We ran PBEsol on r2SCAN geometries on Se_As at the (111) CTB in AsIn (F4̄3m) (a rotation twin, charge +1) (remark: not checked against measurements) and found that its dopant segregation energy at the site closest to the fault plane, taken from the side of the polar fault with the lower dopant energy, negative values meaning segregation is favored is -0.016 eV.
We ran HSE06 on r2SCAN geometries on Sc replacing In at the I2 fault, (0001) plane, in InN (P6₃mc) (charge 0) (remark: not checked against measurements) and found that its segregation energy at the site closest to the fault plane (negative = bound) is 0.050 eV and its E_seg at the most stable site near the fault, negative for binding is 0.005 eV.
When Ge_Al at the inversion domain boundary with the IDB* structure on the (101̄0) plane in AlN (P6₃mc) (charge +1) is calculated with HSE06 on r2SCAN geometries (remark: not checked against measurements), the segregation energy at the site closest to the fault plane (negative = bound) is 0.109 eV and the E_seg at the most stable site near the fault, negative for binding is -0.017 eV.
When a single B-for-Co substitution 0.9 Å under the mixed Co–Si termination of CoSi(100) (B relaxes off the site) is calculated with rev-vdW-DF2 (remark: this method missed its lab check on pure metals), the segregation energy relative to the equivalent site 4.3 Å below the surface (negative if this site is favored) is -0.97 eV.